Calculated properties

[r2SCAN on r2SCAN+rVV10 geometries] α-cristobalite SiO2 (101) with silanol number αOH = 4.9 nm⁻² (single silanols), C atom (in a molecule with no bond to the surface; bonded to 3 H and C) of intact adsorbed RuCpEt(CO)2, coverage 0.61 per nm²: Bader charge of C (ground state) = -0.03 e, Bader charge of C (with the core hole, counting its charge) = -1.12 e, adsorbate's gain of Bader electrons with the core hole (which overstates the charge transfer) = 0.04